Simulation summary

the gas-phase dissociative ionization e⁻ + GeH2(NMe2) → GeH(NMe2)⁺ + H + 2 e⁻ by B2GP-PLYP-D3(BJ)//ωB97X-D3(BJ) (remark: not checked against measurements) => thermochemical threshold energy at 0 K 9.85 eV
dissociative ionization of gaseous HfH3(SH) by electron impact to give HfH3 + SH⁺ + 2 e⁻ by ωB97M-V//ωB97X-D3(BJ) (remark: not checked against measurements) => thermochemical threshold energy at 0 K 14.72 eV